First-principles data

[DFT-r2SCAN] Ag3CdBi8S15 in Cm, far configuration (remark: doubtful: the reference from which the result counts may be unsound): pair interaction energy E_int (negative values indicate attraction) = 0.177 eV
[DFT (LDA)] SnBGe10 in P1, far pair (remark: doubtful: it includes the strain energy of another functional's geometry): pair interaction energy E_int (negative values indicate attraction) = 0.124 eV
[HSE12s] Mg2FeCu7In2 in Cmm2, close pair (remark: doubtful: it includes the strain energy of another functional's geometry): pair interaction energy E_int (negative values indicate attraction) = -0.175 eV
[DFT-r2SCAN] La3Ni3Au3Sn5Sb in P1, close dopant pair (remark: doubtful: the reference from which the result counts may be unsound): pair interaction energy E_int (negative values indicate attraction) = 0.025 eV
[optB88-vdW] SbSe11Cl6 in P1, close dopant pair (remark: doubtful: it includes the strain energy of another functional's geometry): pair interaction energy E_int (negative values indicate attraction) = 0.332 eV
[PBE0] Mg2Ag4Ga2OF13 in Pm, middle pair (remark: doubtful: it includes the strain energy of another functional's geometry): pair interaction energy E_int (negative values indicate attraction) = -0.052 eV
[r²SCAN+D4] Hg3Zn12S3As2Se10 in Cm, middle pair (remark: doubtful: the reference from which the result counts may be unsound): pair interaction energy E_int (negative values indicate attraction) = 0.135 eV
[SevenNet-l3i5 (machine-learned potential)] Zn2Pt16Si9 in Cm, middle pair: pair interaction energy E_int (negative values indicate attraction) = -0.121 eV
[CHGNet 0.3.0 (machine-learned potential)] Nb9Te16Se2 in Cm, middle pair (remark: doubtful: it relaxed to a cell whose proportions differ from the given one's by over 8%): pair interaction energy E_int (negative values indicate attraction) = 0.115 eV
[DFT-r2SCAN] Ba6Cu3Al2Ga19 in P2, far configuration: pair interaction energy E_int (negative values indicate attraction) = 0.133 eV
[GFN1-xTB (tight binding)] Pt7SbS8 in P1, far configuration: pair interaction energy E_int (negative values indicate attraction) = 0.157 eV
[DFT-r2SCAN] Be3Cd12As2Se13 in I-4, far configuration: pair interaction energy E_int (negative values indicate attraction) = -0.114 eV
[vdW-DF-cx] Rb4Sn2Te9I in Cm, close pair (remark: doubtful: it includes the strain energy of another functional's geometry): pair interaction energy E_int (negative values indicate attraction) = 0.460 eV
[PET-OMAD-S (machine-learned potential)] Cs6Na2Pb7Sb in Cm, middle pair (remark: doubtful: it relaxed to a cell whose proportions differ from the given one's by over 8%): pair interaction energy E_int (negative values indicate attraction) = 0.069 eV
[DFT-PBEsol] Li3Ta3O8N in P-1, close dopant pair: pair interaction energy E_int (negative values indicate attraction) = -2.515 eV
[DFT-HSE06] Mg5SbZn3S9 in P1, middle pair (remark: doubtful: the cell, or its vacuum, may be too small for this result): pair interaction energy E_int (negative values indicate attraction) = -0.281 eV
[MS0] Ti4MoRh11 in Ama2, far configuration (remark: doubtful: it includes the strain energy of another functional's geometry): pair interaction energy E_int (negative values indicate attraction) = 0.235 eV
[MACE-MPA-0 (machine-learned potential)] NbSi7N8O4 in P1, close dopant pair: pair interaction energy E_int (negative values indicate attraction) = -0.486 eV
[PET-MAD-S 1.6 (machine-learned potential)] RuNi3InSi7 in Amm2, middle pair: pair interaction energy E_int (negative values indicate attraction) = -0.033 eV
[PET-OMat-S (machine-learned potential)] Ta9As2Te16 in P1, middle pair (remark: doubtful: it includes the strain energy of another functional's geometry): pair interaction energy E_int (negative values indicate attraction) = -0.063 eV
[r²SCAN+SOC] Ta16Ru2C9 in R3m, far configuration (remark: doubtful: it includes the strain energy of another functional's geometry): pair interaction energy E_int (negative values indicate attraction) = -0.011 eV
[DFT-r2SCAN] In3Zn2Ga10P15 in P1, far configuration (remark: doubtful): pair interaction energy E_int (negative values indicate attraction) = 0.026 eV
[r²SCAN+SOC] In8MgSe7 in P3m1, far pair (remark: doubtful: it includes the strain energy of another functional's geometry): pair interaction energy E_int (negative values indicate attraction) = -1.343 eV
[r²SCAN+SOC] Hf3Nb6Al5Hg in Pmc21, far configuration (remark: doubtful: it includes the strain energy of another functional's geometry): pair interaction energy E_int (negative values indicate attraction) = -0.029 eV